DFT results

Crystal, Space group, Functional, Electron band mass [mₑ]
BiInS3, Pnma, r2SCAN, 0.41